First-principles data

According to HSE06+D3, ZrSSe (No. 11) (+1.5% biaxial strain in the (100) plane) (remark: without LO-TO splitting) has a top zone-centre optical mode of 312 cm^-1.
At the DFT (PBEsol) level, Ag3Au5 (No. 38) (remark: without LO-TO splitting) shows a top zone-centre optical mode of 171 cm^-1.